Computed values

LiCoAs in P4/nmm, (100) facet, film thickness 9.4 Å by GGA-PBE → work function 4.20 eV